## ZrTa$_2$Si$_6$ (space group C222)
r²SCAN results
magnetization M: 0.00 μB per atom

## LaBC$_3$ (space group Pbam)
PBE results
atomic volume: 11.4 A^3/atom